Calculated properties

## SiO2 (silicon(IV) oxide) (#182), at 8 GPa
non-SCC DFTB (tight binding) results
lowest optical phonon frequency at Γ (imaginary shown as negative): -70.26 cm-1

## NbWSi (P-62m)
PET-OMat-S (machine-learned potential) results
polycrystalline shear modulus in the Voigt-Reuss-Hill approximation: 110.2 GPa
Young's modulus (Voigt–Reuss–Hill average): 283.6 GPa
elastic tensor component C11: 374.9 GPa
elastic tensor component C12: 157.0 GPa
elastic tensor component C13: 160.5 GPa
elastic tensor component C33: 301.3 GPa

## FeSb3 (iron triantimonide) (#204), -2.4% uniaxial strain along [111], other dimensions held
PBE results
near-Fermi-level density of states (DOS, window half-width ≈ 0.4 eV): 0.731 states/eV per atom
spin polarisation of the electronic states near the Fermi level: -65.67 %
largest local magnetic moment (spin contribution): 0.973 μB
energy difference ΔE with respect to the unstrained lattice: 5.698 meV atom⁻¹
uniaxial stress σ (positive in tension): -3.157 GPa

## Ni3Co3Sn2 (Pmm2)
PBE results
volume per atom: 13 Å3/atom

## PtNiGeSi (P21/m)
PET-OMat-S (machine-learned potential) results
lowest optical phonon frequency at Γ (imaginary shown as negative): 77.36 cm-1

## BiAlO3 (#160)
PBE results
length of lattice vector a: 5.421 Å
lattice parameter c: 6.803 Å
theoretical density: 8.172 g/cm³
⟨dNN⟩: 1.958 Å
lab value: BiAlO3 (perovskite, R3c): density = 8.201 g/cm³ (from unit-cell volume)

## NiCuMg (P3m1)
WC results
near-Fermi-level density of states (DOS, window half-width ≈ 0.2 eV): 0.606 states/eV per atom

## Fe5Mn3 (#65)
PBE results
remark: doubtful
theoretical density: 8.113 g/cm³
⟨dNN⟩: 2.438 Å
length of lattice vector a: 5.651 Å
cell parameter along the b axis: 8.083 Å
lattice parameter c: 3.979 Å
average nearest-neighbor distance at the 8-coordinate Mn site: 2.455 Å

## MgZn2SeTe2 (#156)
PET-MAD-S 1.6 (machine-learned potential) results
volume per atom: 28 Å3/atom

## Ga2SeS (#156)
r2SCAN+D3(BJ) results
volume per atom: 23 Å3/atom

## SnSi2 (I4/mmm), -2.25% biaxial strain in the (110) plane, other dimensions held
PBEsol results
⟨dNN⟩: 2.639 Å
min. Si–1NN distance: 2.484 Å
distance from Si to its farthest first-shell neighbor: 2.534 Å

## BaPbZr2O6 (#65)
PBEsol results
calculated band gap Eg: 3.1 eV

## LaRu3Si2 (#191), +1% biaxial strain in the (10-10) plane
PBEsol results
near-Fermi-level density of states (DOS, window half-width ≈ 0.2 eV): 0.953 states/eV per atom
energy difference ΔE with respect to the unstrained lattice: 3.228 meV atom⁻¹
direction-averaged in-plane stress σip (positive for tension): 3.005 GPa

## ScB7N8 (#25)
PBE+D3(BJ) results
near-Fermi-level density of states (DOS, window half-width ≈ 0.4 eV): 0.093 states/eV per atom

## NbSi3C2Ge2 (#156)
PBEsol results
calculated band gap Eg: 0.0 eV

## wurtzite GaP (P63mc)
WC results
electron effective mass: 0.17 m_0
lab value: GaP (F-43m): electron mass = 0.25 m_e (n-type, cyclotron mass, B along [100], pulsed-field cyclotron resonance)